First-principles data

| compound | case | method | remark | result |
|---|---|---|---|---|
| F on As's site in free-standing monolayer arsenene (buckled honeycomb) | - | r2SCAN+rVV10 | depends on the cell's size; the same atoms are lower as another defect; not checked against measurements | E_form (neutral, F2(g) and As(s) reservoirs) -1.22 eV; formation energy in the neutral charge state, As chemical potential taken from the monolayer, others from the pure elements -1.13 eV |
| amorphous phase of In-Ga-Zn-O with 1:3:2 cation stoichiometry | O atom (bonded to 1 In, 1 Ga and 1 Zn; 3.77 Å from the defect) at an O vacancy with one H 3.6 Å away (charge -1; as H on metal; the missing O was bonded to 1 Ga and 3 Zn; the metals nearest to the vacant site are Zn at 1.2 Å, Ga at 1.6 Å, Zn at 2.4 Å, Ga at 3.0 Å and Ga at 3.5 Å) | DFT-r2SCAN | such values missed their lab check; a learned potential made the glass; metals trap two of the electrons, and in HSE06 such forms are almost never as stable as charge +1 | electric quadrupole coupling constant C_Q of the O-17 nucleus 4.33 MHz; asymmetry parameter η of the electric field gradient tensor 0.26 |
| rock-salt zirconium nitride | Fe_Zr | DFT-PBEsol | not checked against measurements | elastic dipole P, with Pij = P δij (positive for expansion of the host) -5.7 eV |
| hafnon (hafnium silicate) | nearest-neighbor F_O–P_Si pair, charge 0, atom: Hf with 7 O at 2.10 to 2.26 Å and 1 F at 2.20 Å, 2.2 Å from the defect | HSE06 ΔSCF on r2SCAN geometries | such values missed their lab check, which had only other elements; the frozen core may make Hf's shifts 10 to 20% too large | ΔBE(Hf 4f) vs. defect-free bulk 0.13 eV |
| bare rutile GeO2(110) | ordered monolayer of the phosphonic acid C18H39O3P (R-PO(OH)2 → RPO3H* + H*, R = octadecyl, H* on a surface anion), 3.74 molecules per nm², 2 per cell | optB88-vdW on rev-vdW-DF2 geometries | this kind of calculation missed its lab check; sensitive to the slab's thickness; such changes were mostly too negative; protons moved, so the layer isn't quite the equation's product | coating-induced work function change Δφ from the vacuum level shift under flat-band conditions -2.44 eV |
| solid Hf(C11H23N2)(C5Me5)(Me)2 (C11H23N2 has SMILES CCN=C([N-]C(C)(C)C)C(C)(C)C) | hypothetical P21/c molecular crystal with the packing of its Zr counterpart, primitive cell with Z = 4, disorder represented by an ordered model | r2SCAN-D4//rev-vdW-DF2 | the same calculation in rev-vdW-DF2 missed its lab check on differences between like compounds | magnitude of the static lattice energy (vibrations neglected) 116.1 kJ/mol; heat of sublimation at 298 K (approximated as static energy − 2RT) 111.1 kJ/mol; static sublimation energy (D4 dispersion term only) 81.4 kJ/mol |
| F adsorbed on clean GaAs(110), coverage 3.0 nm⁻² | removal of one surface atom as GaF3(g), 1.35 nm² supercell | r2SCAN+rVV10 | not checked against measurements; a rebuilt layer, which a real surface needn't reach; an upper bound | energy cost of removal at the easiest site found, with any ligands abstracted from the surface 4.97 eV |
| MgCl2(10-14) | reaction Mg(tfac)* + Cl* + Htfac(g) → Mg(tfac)2* + HCl(g) (tfac = trifluoroacetylacetonate) at a top Mg atom (originally bonded to 5 Cl), 1.56 nm² cell | HSE06-D3(BJ)//r2SCAN+rVV10 | not checked against measurements | ligand-uptake reaction energy -0.04 eV |